Simulation summary

Q: What does DFT (r2SCAN) give for a neutral Ga monovacancy in Ga5O7 (Pc) (Ga-rich limit)?
A: The energy of formation is 0.43 eV.